Calculated properties

## Fr2Rh3O4 (Fmmm)
r2SCAN meta-GGA results
bare intraband plasma frequency ħω_p: 2.77 eV
smallest principal Drude plasma energy ħω_p: 0.03 eV
lowest-energy plasmon: 2.33 eV
width Δ(ħω) of the transparency band above the plasmon: 0.90 eV
percentage of solar radiation absorbed by an opaque slab: 64 %
luminous transmittance T_lum for a 10 nm thin film: 88 %